DFT results

- Pb2TiSnO6 in Pmm2, #25, +1.5% biaxial strain parallel to (010): TPSS m_e* 0.63 m0
- ScAgTi2O6 in I-42m, #121: mBJ m_e* 1.75 m0
- Na6S5O in P3, #143: WC m_e* 0.39 m0
- Sc2AlInN4 in Fmmm, #69: PBEsol m_e* 0.46 m0
- GaAlAsSb in Cm: r2SCAN m_e* 0.10 m0
- Ga2AlSbAs2 in Cm: MS2 m_e* 0.07 m0
- BaFCl in P4/nmm, #129, -0.5% biaxial strain parallel to (100): GLLB-SC m_e* 0.55 m0
- In4GaAl2P7 in R3m, #160, external pressure of 1 GPa: PBEsol m_e* 0.13 m0
- BaK2S2 in P-3m1, #164, [11-20] axis strained uniaxially by -0.5%: r²SCAN+rVV10 m_e* 0.36 m0
- Li3TaO4 in Pmn21, #31: PBE m_e* 0.67 m0
- Ga2Al2AsSb3 in P-4m2, #115: PBE m_e* 0.03 m0
- alpha-WO3 in P4/nmm, #129, -3% (001) biaxial strain, out-of-plane dimension fixed: PBE (remark: doubtful) m_e* 0.25 m0; vs lab value: unstrained WO3 (P21/c): electron mass = 0.9 m_e (298 K, approximate value)
- LuVO4 in P21, #4, with the lattice vectors of LuNbO4: PW91 m_e* 2.30 m0
- Ga4TeSeS2 in P3m1, #156: r²SCAN+D4 m_e* 0.17 m0
- SnC in P63mc, #186: PBEsol m_e* 0.09 m0
- Na3MnCPO7 in P21/m, #11: PBEsol m_e* 0.53 m0
- KLaSn2O6 in Pmm2: PBE m_e* 0.19 m0
- MgCdZnO3 in Cm, #8, external pressure of 8 GPa: LDA m_e* 0.18 m0
- Sc2InGaO6 in R3, #146, [0001] axis strained uniaxially by -3%: PBE m_e* 0.39 m0
- α-quartz GeO2 in P3221, #154, +1% biaxial strain parallel to (10-10): PBE m_e* 0.43 m0
- AgHgSbS3 in Cc, #9, with the lattice vectors of AgHgAsS3: r2SCAN m_e* 0.72 m0
- ZrHfO4 in P21/c: PBEsol (remark: doubtful) m_e* 0.76 m0
- WSeTe in P-6m2, +3% biaxial strain in the (0001) plane: PBE+D3(BJ) (remark: doubtful) m_e* 0.44 m0
- As, sheet, +1% uniaxial strain in its plane, at right angles to a shortest lattice vector: LDA (remark: doubtful: the gap is so narrow that the bands may be inverted) m_e* 0.39 m0